DFT results

When Br$_6$CaLaNa (P3, trigonal) is calculated with HSE06, the calculated minimum vertical band gap is 5.033 eV.

When BiGaO$_3$ (Cm, monoclinic) (at 3 GPa) is calculated with HISS, the calculated minimum vertical band gap is 4.541 eV.